compound, case, theory, remark, result
bare α-Al2O3(0001), "surface Al atom (bonded to 5 O; 1.2 Å below the adsorbate-free surface's top heavy atom) beside reacted SiI4 (split into I3Si (on Al and O) and I (on Al)), coverage 0.73 per nm²", r²SCAN on r²SCAN+rVV10 geometries, other products may be lower, "Bader atomic charge q(Al) in the electronic ground state 2.48 e; Bader atomic charge q(Al) in the core-hole final state, hole charge counted 2.92 e"
gaseous triethoxyarsine (As(OEt)3), "O atom (bonded to C and As; one of 3 alike), free molecule", r²SCAN ΔSCF on r²SCAN+rVV10 geometries, "its lab check passed, but lacked some of these elements", "O 1s binding energy (referenced to the vacuum level, calibrated to one measured line) 537.34 eV; O 1s BE shift from O with 2 bonded H neighbors in H2O vapor -2.56 eV; initial-state component of the O 1s binding energy shift with respect to O coordinated by 2 H atoms in gaseous H2O -0.10 eV; O 1s core-level shift minus its initial-state part, relative to O bonded to 2 H in gas-phase H2O -2.46 eV"
"Si(100)-(2×1), with one H on each dimer atom", "etch step (*Ge)2(*SiH)SiH + HCl(g) → (*Ge)2SiHCl + *SiH2 (HCl breaking the Si-Si dimer bond; Ge in place of two of the site's Si neighbours), 1.18 nm² cell", r²SCAN+rVV10, -, "length of the Si–Cl bond formed in the reaction, in the product geometry 2.07 Å; length of the Si–H bond formed in the reaction, in the product geometry 1.48 Å"
(CH)_Se defect in isolated 1L 1T-PtSe2, -, DFT-HSE06, a charge is only barely stable; such values missed their lab check, donor level (+/0) above E_v 0.03 eV; donor level (+/0) below E_c 1.95 eV; (+1/0) charge transition level relative to the vacuum level -6.11 eV
the aqueous oxidation of the Ge-H bond of GeH(GeH3)2-H (a cluster model of germanium) by H2O2, "1 further explicit water, etchant at 1 mol/L, one-step oxidation", ωB97M-V/C-PCM//B3LYP-D4, this method missed its lab check, "G(reactant complex) − G(separated reactants) at 25 °C 43.3 kJ/mol; product-complex free energy at 25 °C, referenced to the free reactants -317.5 kJ/mol"
atomic H adsorbed on bare amorphous InGaZnO4, coverage 0.86 per nm², rev-vdW-DF2//r²SCAN+rVV10, "not checked against measurements; a self-trapped state could be lower; the gap nearly closes, so it's sensitive to the cell and method; one small patch, and a learned potential made the glass", "adsorption energy, negative when adsorption is favourable -3.16 eV; adsorption energy referenced to half a gas-phase H2 molecule -0.74 eV"
"α-cristobalite SiO2(101) with 4.9 single silanols per nm², then modified (added HCl: 3.7 per nm²)", "recoil ejection of HCl from the surface, kick along the outward normal to the group HCl as a whole, which has no covalent bonds to the surface and whose Cl is outermost, 1.63 nm² cell at 0 K", DFT-r2SCAN, not checked against measurements, frozen-geometry removal energy E_rem of neutral HCl 0.77 eV
gas-phase oxidative addition CoCp(CO) + SiH2Cl2 → Co(SiH2Cl)CpCl(CO), -, ωB97M-V//ωB97X-D3(BJ), this method missed its lab check on transition metals' reaction enthalpies, ΔH_rxn at 298 K -35.0 kJ/mol; reaction Gibbs energy Δ_rG at 100 °C and 1 bar 37.6 kJ/mol; reaction Gibbs energy Δ_rG at 200 °C and 1 bar 57.4 kJ/mol; reaction Gibbs energy Δ_rG at 300 °C and 1 bar 77.1 kJ/mol; reaction Gibbs energy Δ_rG at 400 °C and 1 bar 96.7 kJ/mol